First-principles data

gas-phase reaction ZrCp2(NMe2)2 → ZrCp2H(NMe2) + MeN=CH2
functional: ωB97M(2)//PBE0-D3(BJ)
remark: not checked against measurements
activation enthalpy at 298 K (one step): 201.9 kJ/mol